Calculated properties

1. Co3CaC (space group Pm-3m, #221): r²SCAN density 6.32 g/cm³, energy above competing phases 310 meV/atom, cohesive energy 4.56 eV/atom, states at Fermi level 0.42 per eV per atom
2. NiCaGe2 (space group Cmcm, #63): r²SCAN density 5.56 g/cm³, energy above competing phases -11 meV/atom, cohesive energy 4.19 eV/atom, states at Fermi level 0.42 per eV per atom